According to r2SCAN+U, Cs2NiAtO6 (space group C2/m) has an energy above hull of 142 meV/atom, a density of 5.39 g/cm³ and a formation energy with spin-orbit coupling of -0.880 eV/atom.